With r2SCAN, we obtain for hexagonal LaMgPb in P-62m a density of 6.95 g/cm3 and an energy of cohesion of 3.38 eV atom⁻¹.
With r2SCAN, for the best-conducting or the mean polarisation, we obtain for cubic Li2AuGa in F-43m an energy of the first plasmon for the polarisation of highest conductivity or averaged over polarisations of 3.34 eV.
With G0W0 with spin-orbit coupling, we obtain for monoclinic Pb6(Te2O6)(TeO3)2Br4 in C2/m a computed band gap Eg of 4.0 eV.
Calculations on hexagonal Pd3CdTlPb in P-6m2 with phonons alone in PBEsol, at 300 K yield an electron mean free path at 300 K of 10.2 nm.